Calculated properties

| formula | case | theory | remark | stable charge across the gap of amorphous InGaZnO4 [e] |
|---|---|---|---|---|
| Sn_Ga+F near the a-SiO2/a-InGaZnO4 interface (model 2) | within non-crystalline InGaZnO4, 3.9 Å from interface no. 1 | DFT-r2SCAN | one site in one model; shallow levels aren't counted | 0.00 |
| an O vacancy near the interface of amorphous Al2O3 on amorphous InGaZnO4 | 1.5 Å into the amorphous InGaZnO4 from interface 1 | DFT-r2SCAN | one site in one model; shallow levels aren't counted; a nearby site is lower; a lower state of another sort isn't counted; a lower structure may be missing | 2 |